Calculated properties

Formula  Symmetry  Case  Method  Remark  Formation enthalpy [eV]
Ti4C2AsSe  P-6m2  neutral Ti self-interstitial (Ti_i), 32-atom cell, from the pure elements  PBEsol  -  3.39
HfSnS2Te2  P-3m1  neutral Sn-on-Te antisite, 24-atom cell, from the pure elements  HSE06+D3(BJ)  doubtful: it includes the strain energy of another functional's geometry  2.78
BaAgBi  P-6m2  neutral Bi vacancy, 24-atom cell, from the pure elements  PBEsol  -  2.65
Hf5TaRu6  Immm  neutral antisite Ru on the Hf sublattice (RuHf) (site 2 of 3), 24-atom cell, from the pure elements  PBEsol  -  2.58